Simulation summary

r2SCAN gives ZnSeS2 [Ama2] an electronic dielectric constant of 6.82, a lowest zone-centre optical mode frequency of 39 cm-1, an ω_max(Γ) with LO–TO splitting of 374 cm-1 and a Pekar factor 1/ε_∞ − 1/ε_0 of 0.0430.

r2SCAN gives CsICl [I4/mmm] an electronic dielectric constant of 3.25.

HSE06 gives Fr₂GeF₆ [Fm3̄m] an electronic dielectric constant of 1.99, a lowest zone-centre optical mode frequency of 43 cm-1 and an ω_max(Γ) with LO–TO splitting of 615 cm-1.

PBEsol predicts that TlPaO4 [P4/nbm] has an electronic dielectric constant of 6.89, a lowest zone-centre optical mode frequency of 49 cm-1 and an ω_max(Γ) with LO–TO splitting of 613 cm-1.

r2SCAN gives NaAlF₄ [Cmcm] an electronic dielectric constant of 1.83.

HSE06 gives Ba(SCN)Cl [P2₁/m] an electronic dielectric constant of 3.12, a lowest zone-centre optical mode frequency of 58 cm-1 and an ω_max(Γ) with LO–TO splitting of 2198 cm-1.

r2SCAN gives Cs2SrI4 [I4/mmm] an electronic dielectric constant of 3.47.

r2SCAN predicts that AsTe2O6F [Pmn21] has an electronic dielectric constant of 3.85.

r2SCAN gives K2Nb2Si3O12 [P213] an electronic dielectric constant of 3.39, a wavenumber of the softest optical phonon of 43 cm-1, an ω_max(Γ) with LO–TO splitting of 1130 cm-1 and a negative-permittivity bandwidth in the 770–1250 cm⁻¹ range of 195 cm-1.

r2SCAN gives NaSnP [P63mc] an electronic dielectric constant of 8.89, a wavenumber of the softest optical phonon of -14 cm-1 and an ω_max(Γ) with LO–TO splitting of 325 cm-1.

r2SCAN gives Ca₇Mg₅Te₄O₂₄ [P4̄] an electronic dielectric constant of 3.43, a lowest zone-centre optical mode frequency of -60 cm-1 and an ω_max(Γ) with LO–TO splitting of 810 cm-1.

r2SCAN predicts that RbKI₂Br₄ [P2/m] has an electronic dielectric constant of 4.21.

r2SCAN gives KB₂F₇ [C2] an electronic dielectric constant of 1.75.

r2SCAN gives AcBiO2Se [Amm2] an electronic dielectric constant of 6.42, a lowest zone-centre optical mode frequency of 18 cm-1, an ω_max(Γ) with LO–TO splitting of 562 cm-1 and a mean infrared-active phonon frequency of 88 cm-1.

r2SCAN gives AgBiS2 [R-3m] an electronic dielectric constant of 14.64, a wavenumber of the softest optical phonon of 61 cm-1, an ω_max(Γ) with LO–TO splitting of 253 cm-1 and a vibrational frequency of silver moving in phase with its own copies of 62 cm-1.

r2SCAN predicts that Ca(SCN)₂ [P2₁/c] has an electronic dielectric constant of 3.13, a lowest zone-centre optical mode frequency of 38 cm-1 and an ω_max(Γ) with LO–TO splitting of 2127 cm-1.